Simulation summary

Q: What does HSE06@PBE give for CsNaGeAs2 (space group Ima2, orthorhombic)?
A: The theoretical band gap is 1.35 eV.

Task: estimate the WC result for the sodium silver bromide NaAg4Br5 (space group C2/m, monoclinic).
Answer: mean electron mass 0.21 m_e

Q: What does r2SCAN+D3(BJ) give for NbOBr3 (space group C2/m, monoclinic)?
A: The mean distance from the Nb site to its 3 nearest neighbours is 2.029 Å.

Task: estimate the DFT-r2SCAN result for Ti3Mo3C2N4 (space group P-3m1, trigonal) (at the lattice parameters of Hf3Mo3C2N4).
Answer: density of states within about 0.4 eV of the Fermi level 0.492 states/eV per atom

Task: estimate the DFT (LDA) result for SnSi6C7 (space group R3m, rhombohedral) (under biaxial strain of +2% in the (11-20) plane).
Answer: mean electron mass 0.43 m_e

Task: estimate the DFT-r2SCAN result for ordered Hf0.5Zr0.5O2 (space group C2/m, monoclinic) (at the lattice parameters of HfTiO4).
Answer: theoretical band gap 5.62 eV

Q: What does PET-MAD-S 1.6 (machine-learned potential) give for ordered Ga0.25Al0.75As (space group Cm, monoclinic) (+1.5% shear deformation between [001] and [010])?
A: The energy relative to the unstrained cell is 0.568 meV/atom and the shear stress is 0.567 GPa.

Task: estimate the DFT-PBEsol result for the strontium aluminum hafnium oxide SrAl2HfO6 (space group R32, rhombohedral) (P = 16 GPa).
Answer: volume 9.4 Å³/atom

Q: What does DFT-PBEsol give for ordered CdS0.5Te0.5 (space group P3m1, trigonal) (remark: doubtful)?
A: The elastic constant C44 is 11.49 GPa, the Poisson's ratio (Hill average) is 0.376, the longitudinal speed of sound in a polycrystal is 3.475 km/s, the transverse speed of sound in a polycrystal is 1.547 km/s and the elastic Debye temperature is 168.6 K.

Task: estimate the WC result for the gadolinium manganese antimonide GdMn2Sb2 (space group P-3m1, trigonal) (P = 6 GPa).
Answer: net moment 2.55 μB/atom

Task: estimate the DFT-PBEsol result for rock-salt SiC (space group Fm-3m).
Answer: lattice constant a 4.037 Å, density 4.048 g/cm³, mean distance to the nearest neighbour 2.018 Å, shortest distance from C to its first shell of neighbours 2.018 Å and longest distance from C to its first shell of neighbours 2.018 Å
Experiment gives SiC (2H wurtzite, P63mc) a density of 3.2 g/cm³ (single crystal, X-ray density, X-ray diffraction).

Q: What does optB88-vdW give for ordered LaCl1.5I1.5 (space group Amm2, orthorhombic) (ε_[100] = -1.5%, uniaxial)?
A: The theoretical band gap is 1.89 eV.